Calculated properties

Calculations on CsPH (C2/m, No. 12) with PET-MAD-S 1.6 (machine-learned potential) yield a shear modulus (Hill average) of 6.73 GPa, a Young's modulus (Hill average) of 16.88 GPa, a Poisson's ratio (Hill average) of 0.253, a longitudinal speed of sound in a polycrystal of 2.490 km/s, a transverse speed of sound in a polycrystal of 1.432 km/s and an elastic Debye temperature of 156.3 K.
With DFT-PBEsol, we obtain for PdHgF6 (R-3) a shear modulus (Hill average) of 11.83 GPa, a Young's modulus (Hill average) of 31.41 GPa, an elastic constant C11 of 42.49 GPa, an elastic constant C12 of 15.26 GPa and an elastic constant C13 of 28.32 GPa.
With MACE-MPA-0 (machine-learned potential), we obtain for CrFe3N4 (Pc) a shear modulus (Hill average) of 28.28 GPa, a Young's modulus (Hill average) of 77.22 GPa, a Poisson's ratio (Hill average) of 0.365, a longitudinal speed of sound in a polycrystal of 4.700 km/s, a transverse speed of sound in a polycrystal of 2.166 km/s and an elastic Debye temperature of 343.2 K.
With EAM (force field), we obtain for Co3Ni2 (P-3m1) a shear modulus (Hill average) of 69.87 GPa, a Young's modulus (Hill average) of 184.9 GPa, an elastic constant C11 of 280.9 GPa, an elastic constant C12 of 150.2 GPa, an elastic constant C13 of 101.3 GPa and an elastic constant C33 of 305.4 GPa.